First-principles data

HSE06 predicts that an N atom (bonded to 3 Si at 1.79 to 1.82 Å and 1 Se at 2.33 Å; bonded to the added Se; 3.4 Å into the amorphous Si3N4 from the interface) at an N dangling bond (backed by two Si) with Se in place of the N (charge +1; spin moment 1 μB; 5.5 Å into the amorphous Si3N4 from the interface) in a stack of SiO2 film on Si3N4 (remark: one small model of the interface) has a ground-state IAO charge of N of -1.00 e.